Calculated properties

## PbCdTe2 (lead cadmium telluride) (#156)
r2SCAN+rVV10 results
average electron effective mass: 0.33 m_0

## IrHf2NbO8 (iridium hafnium niobium oxide) (#35), +2.4% strain applied along the [100] axis
DFT (LDA) results
remark: doubtful
average electron effective mass: 0.60 m_0

## Cs2Pb2F3Br3 (Pmm2)
DFT (PBEsol) results
remark: doubtful
average electron effective mass: 0.60 m_0

## β-iron tetraphosphide (#15), (001)-plane biaxial strain: -4.5%
DFT (PBEsol) results
average electron effective mass: 0.58 m_0

## Al5InWO12 (aluminum indium tungsten oxide) (#1), (001)-plane biaxial strain: +0.5%
DFT (PBEsol) results
average electron effective mass: 2.87 m_0

## SrAl2B2S7 (R32)
PW91 results
average electron effective mass: 0.94 m_0

## SrAl2TiO6 (strontium aluminum titanium oxide) (#44)
DFT (PBE) results
remark: doubtful
average electron effective mass: 2.84 m_0

## SrSnO3 (strontium tin oxide) (#74)
LAK results
average electron effective mass: 0.33 m_0

## Cd1 Mg1 Se1 Te1 (#25)
MS2 results
average electron effective mass: 0.16 m_0

## La1 N1 O2 Zr1 (#51)
DFT (PBE) results
average electron effective mass: 0.55 m_0

## Na2CO3 (disodium carbonate) (#12), (001)-plane biaxial strain: -0.75%
PBEsol+D3(BJ) results
average electron effective mass: 0.62 m_0

## Pb2ZrSnO6 (lead zirconium tin oxide) (#160), under biaxial strain of +1.6% in the (0001) plane, other dimensions fixed
DFT (LDA) results
average electron effective mass: 0.36 m_0

## Ge1 Hf3 O8 (#25)
DFT (PBE) results
average electron effective mass: 0.47 m_0

## Ge1 In1 Sb1 Te4, two-dimensional (2D) nanosheet
DFT (LDA) results
average electron effective mass: 0.24 m_0

## GeSiO4 (Cm)
DFT (PBE) results
average electron effective mass: 0.65 m_0

## InGa2PAs2 (I-4m2)
DFT (PBEsol) results
average electron effective mass: 0.03 m_0

## ScCu3Ga2O6 (scandium copper gallium oxide) (#12)
DFT (r2SCAN) results
average electron effective mass: 0.59 m_0

## Ga3AlAs4 (gallium aluminum arsenide) (#8), +3% strain applied along the [001] axis
DFT (PBEsol) results
average electron effective mass: 0.04 m_0

## InGa5N6 (Cm), +2% uniaxial strain along [001]
DFT (LDA) results
average electron effective mass: 0.15 m_0

## Cu1 O4 Sc1 Si1 (#24), pressurized to 3 GPa
TPSS results
average electron effective mass: 0.58 m_0

## Al4 B1 Ga1 N6 (#8)
PBE+D3 results
average electron effective mass: 0.35 m_0

## As1 In3 O6 (#146)
DFT (PBEsol) results
average electron effective mass: 2.92 m_0

## Pb5 S1 Te4 (#139)
DFT (r2SCAN) results
average electron effective mass: 0.23 m_0

## C2 Hf1 Si1 (#186)
GLLB-SC results
average electron effective mass: 0.60 m_0